## CaLa2ZrO6 (space group P21/c), (010) surface, 6.0 Å film
HSE06 hybrid DFT results
surface energy γ: 1.0 J m⁻²

## ZnCu2Y (space group Pnma), neutral Cu vacancy (9-fold site), supercell size: 32 atoms, reference: pure elements
r²SCAN+D3(BJ) results
formation enthalpy: 0.7 eV

## NiAgSO4F (space group P-1), neutral F vacancy, 32-atom host supercell
r2SCAN meta-GGA results
average displacement of first-nearest-neighbor atoms away from the defect site: -0.083 angstrom
largest host-atom relaxation distance: 0.835 angstrom

## Ti3SiO8 (space group Immm)
SCAN results
remark: doubtful: it includes the strain energy of another functional's geometry
formation energy per atom: -3.3 eV per atom

## Sc6Sb5Se (space group C2/m), neutral Sb vacancy (site 1 of 3), 36-atom cell
r2SCAN meta-GGA results
average displacement of first-nearest-neighbor atoms away from the defect site: 0.061 angstrom
largest host-atom relaxation distance: 0.123 angstrom

## NiRhBa2 (space group R3m), neutral Ni vacancy, 28-atom host supercell
r2SCAN meta-GGA results
average displacement of first-nearest-neighbor atoms away from the defect site: 0.259 angstrom
largest host-atom relaxation distance: 0.259 angstrom

## Mn4TiSc (space group F-43m), Sc-site Zr, substituted fraction x = 1/4
r2SCAN meta-GGA results
remark: doubtful
near-Fermi-level density of states (DOS, window half-width ≈ 0.4 eV): 0.758 states/eV per atom
spin polarization ratio near the Fermi energy: 37.05 %
cell spin magnetic moment: 14.71 Bohr magnetons
maximum spin magnetic moment on a single atom: 1.592 Bohr magnetons

## Ga2In2AsSb3 (space group P3m1), (11-20) surface, t_film = 4.4 Å
GGA-PBEsol results
ionization energy: 5.1 eV

## Cu7SrO12 (space group Im-3), O-site N, substituted fraction x = 1/24
HISS results
remark: doubtful: the cell isn't fully relaxed
near-Fermi-level density of states (DOS, window half-width ≈ 0.4 eV): 0.052 states/eV per atom

## TlCdZnAgS4 (space group I-4)
WC results
formation energy per atom: -0.4 eV per atom

## Tl2RbF7 (space group Cmmm), (100) surface, t_film = 3.4 Å
HSE06 hybrid DFT results
surface energy γ: 0.3 J m⁻²

## GaFrP (space group Immm), (100) surface, t_film = 7.7 Å
r2SCAN meta-GGA results
conduction band minimum below the vacuum level: 2.3 eV

## SiTe2, ultrathin sheet
r2SCAN meta-GGA results
ionization energy: 5.4 eV

## Zn4AgAu5 (space group P4/mmm), (110) surface, t_film = 6.4 Å
HSE06 hybrid DFT results
computed energy gap: 0.0 eV

## AlFeCrW (space group F-43m)
PET-OMat-S (machine-learned potential) results
Hill-averaged shear modulus GH: 108.3 GPa
Young's modulus E in the Hill approximation: 277.4 GPa
elastic constant C11: 321.2 GPa
elastic constant C12: 155.8 GPa
elastic constant C44: 129.7 GPa
Poisson's ratio (Hill): 0.281

## InAl5Sb6 (space group P3m1), Sn substituting for In, 1 in 4
HSE06 hybrid DFT results
remark: doubtful: it includes the strain energy of another functional's geometry
ΔE_sub: 1.2 eV

## KB3H8 (space group Cmcm), B-site Ga (4-fold site), substituted fraction x = 1/12
vdW-DF-C09 results
remark: doubtful: it includes the strain energy of another functional's geometry
ΔE_sub: 0.9 eV

## Al3NiNb2 (space group P6_3/mmc), (10-10) surface, t_film = 13.3 Å
GGA-PBEsol results
near-Fermi-level density of states (DOS, window half-width ≈ 0.2 eV): 0.575 states/eV per atom

## AlZnTi3 (space group C2/c)
DFT-LDA results
near-Fermi-level density of states (DOS, window half-width ≈ 0.4 eV): 0.988 states/eV per atom

## D019 InNi3
DFT-LDA results
near-Fermi-level density of states (DOS, window half-width ≈ 0.4 eV): 1.254 states/eV per atom
spin polarization ratio near the Fermi energy: -12.16 %
maximum spin magnetic moment on a single atom: 0.123 Bohr magnetons

## ordered MoSe1.6Te0.4, neutral Se vacancy (site 7 of 8) in a sheet, 30-atom host supercell
r2SCAN meta-GGA results
conduction band minimum below the vacuum level: 4.4 eV

## Pt2La7Te2 (space group Imm2), La-site K (3-fold site), substituted fraction x = 1/21
HSE06 hybrid DFT results
near-Fermi-level density of states (DOS, window half-width ≈ 0.4 eV): 0.777 states/eV per atom

## GaInAsSb (space group Cm), (010) surface, t_film = 10.8 Å
GGA-PBEsol results
surface energy γ: 0.5 J m⁻²

## ZnCd5SeTe5 (space group Cm), Te-site Sb (site 1 of 5), substituted fraction x = 1/15
r2SCAN meta-GGA results
ΔE_sub: 1.8 eV

## YAu3Ga2 (space group C2/m), (110) surface, 8.5 Å film
HSE06 hybrid DFT results
remark: doubtful: it includes the strain energy of another functional's geometry
surface energy γ: 1.1 J m⁻²

## Ti2ScBa3O9 (space group P-3m1), Ti-site Sn, substituted fraction x = 1/4
r2SCAN meta-GGA results
remark: doubtful
ΔE_sub: 4.7 eV

## CdPb4S3Se2 (space group I4mm), (100) surface, t_film = 4.2 Å
HSE06 hybrid DFT results
ionization energy: 5.5 eV

## Chevrel phase Mo6CaS8, S-site P (next to 1 Ca and 3 Mo), substituted fraction x = 1/16
DFT-LDA results
remark: doubtful: it includes the strain energy of another functional's geometry
ΔE_sub: 2.2 eV

## BiCaLi (space group Pnma), (100) surface, t_film = 11.5 Å
HSE06 hybrid DFT results
computed energy gap: 0.9 eV

## LaYMo2N6 (space group Pm)
GGA-PBEsol results
volume: 16 Å³ per atom

## Ti2SbS (space group R3m), neutral O in an interstitial position, 52-atom host supercell
r2SCAN meta-GGA results
near-Fermi-level density of states (DOS, window half-width ≈ 0.4 eV): 0.664 states/eV per atom

## Fe3Co3Ni4 (space group P3m1)
GGA-PBEsol results
near-Fermi-level density of states (DOS, window half-width ≈ 0.4 eV): 1.132 states/eV per atom
spin polarization ratio near the Fermi energy: -37.94 %
maximum spin magnetic moment on a single atom: 2.359 Bohr magnetons